Computed values

1. zinc-blende carborundum, defect pair of a silicon vacancy and oxygen on the carbon site, 3C polytype, charge +1, spin 3/2, about C3v symmetry, nucleus: C with 4 Si at 1.88 to 1.89 Å, 2.92 Å from the atom with the most spin, mean of 6 alike: HSE06 (remark: a state with opposed spins is lower; not HSE06's ground state) principal ¹³C hyperfine value (smallest in size) 4.36 MHz, principal ¹³C hyperfine value (middle in size) 4.41 MHz, principal ¹³C hyperfine value (largest in size) 9.10 MHz, core-polarization part of the isotropic ¹³C hyperfine coupling -1.51 MHz
2. cubic diamond (carbon), defect pair of a monovacancy and a nitrogen substitutional, charge -1, spin 1, about C3v symmetry, nucleus: C with 4 C at 1.54 to 1.56 Å, 2.45 Å from the atom with the most spin, mean of 6 alike: HSE06 principal ¹³C hyperfine value (smallest in size) 12.7 MHz, principal ¹³C hyperfine value (middle in size) 12.8 MHz, principal ¹³C hyperfine value (largest in size) 18.5 MHz, core-polarization part of the isotropic ¹³C hyperfine coupling -1.71 MHz